We ran GGA-PBEsol on MgTi4Ag2Zn [R-3m, no. 166] and found that its calculated band-gap energy is 0.00 eV. We ran HSE06 on Mg6STeSe4 [C2/m, no. 12] and found that its calculated band-gap energy is 2.24 eV. When Ba2InGaO5 [Cm, no. 8] (+1% biaxial strain in the (001) plane, other dimensions held) is calculated with SG4, the calculated band-gap energy is 1.82 eV. When Nb2Fe3Sn2 [R3m, no. 160] is calculated with HSE06, the calculated band-gap energy is 1.36 eV. When Be6CdHgTe8 [F-43m] is calculated with GGA-PBEsol, the calculated band-gap energy is 1.09 eV. When Ag2InH5 [Cmcm, no. 63] is calculated with HSE06, the calculated band-gap energy is 0.00 eV. We ran LDA on PtPdAgGa [P4mm, no. 99] and found that its calculated band-gap energy is 0.00 eV. When antiperovskite Ca3SnO (-1.5% uniaxial strain along [111]) is calculated with HSE06 (remark: doubtful), the calculated band-gap energy is 0.42 eV. When Ta6AlGaP [P-6] (on the lattice of Zr6AlGaP) is calculated with HSE06, the calculated band-gap energy is 0.00 eV. When Y2C (R-3m) is measured, the band gap is 0 eV (metallic, no gap). When Y2C [R-3m] is calculated with HSE06, the calculated band-gap energy is 0.00 eV. We ran GGA-PBEsol on LaLuAu2O6 [R32, no. 155] and found that its calculated band-gap energy is 0.00 eV. We ran DD-r2SCANH on cesium hexafluorotantalate [R-3, no. 148] (on the lattice of TlTaF6) and found that its calculated band-gap energy is 12.63 eV. We ran rVV10 on C4H5IN2O [P-1, no. 2] and found that its calculated band-gap energy is 3.13 eV. When an isolated sheet of GeBiSbTe4 is calculated with HSEsol, the calculated band-gap energy is 0.55 eV. We ran r²SCAN on SrMgZnF6 [P312, no. 149] (-0.5% biaxial strain in the (0001) plane) and found that its calculated band-gap energy is 6.10 eV. Experimentally, unstrained HgCl2 (Pnma) has a band gap of 4.4 eV. We ran RS-DDH on mercury(II) chloride [Pnma, no. 62] (+3% biaxial strain in the (100) plane) and found that its calculated band-gap energy is 5.59 eV. We ran HSE06 on Al6TeO12 [R-3, no. 148] and found that its calculated band-gap energy is 5.68 eV. When Pd2Pt3Ni2 [I4mm] is calculated with HSE06, the calculated band-gap energy is 0.00 eV. We ran r²SCAN on Al8PAs5Sb2 [R3m, no. 160] (+1% biaxial strain in the (11-20) plane) and found that its calculated band-gap energy is 0.66 eV. We ran HSE06 on FeNi4 [I4/m] and found that its calculated band-gap energy is 0.00 eV. In the lab, unstrained InGaO3 (β-Ga2O3 type, C2/m) shows a band gap of 3.3 eV (approximate). We ran M06-HF on hexagonal InGaO3 [P63/mmc] (+1.5% shear strain between [1-100] and [0001]) and found that its calculated band-gap energy is 11.35 eV. When Hf2TiO5 [Cmc21] (at 6 GPa) is calculated with r2SCAN+D3(BJ), the calculated band-gap energy is 0.36 eV. When rhombohedral CoLa2MnO6 is calculated with GGA-PBEsol, the calculated band-gap energy is 0.00 eV. We ran PBEsol+DMFT on NbMo2C2 [R-3m, no. 166] and found that its calculated band-gap energy is 0.00 eV. We ran HSE06 on ScAuPd4 [F-43m] (on the lattice of ErAuPd4) and found that its calculated band-gap energy is 0.00 eV. When NaGaCl3Br [Cm, no. 8] (Cm order with 50% unlike pairs) is calculated with HSE06 (remark: doubtful: a label or description may not fit the structure that was computed), the calculated band-gap energy is 5.25 eV. When MnFe [R-3m, no. 166] is calculated with LDA, the calculated band-gap energy is 0.00 eV. We ran LDA on La2AsBi [P4/mmm, no. 123] and found that its calculated band-gap energy is 0.00 eV. We ran r²SCAN on CdWN2 [P63/mmc, no. 194] (on the lattice of ZnWN2) and found that its calculated band-gap energy is 0.63 eV. When Ta3VIr2 [Fmm2, no. 42] is calculated with r2SCAN+rVV10, the calculated band-gap energy is 0.00 eV. When Sb3Ga4P6As [R3m] is calculated with r²SCAN, the calculated band-gap energy is 0.00 eV. We ran HSE06+D3(BJ) on V3S4Se2 [P3m1, no. 156] (remark: doubtful) and found that its calculated band-gap energy is 0.23 eV.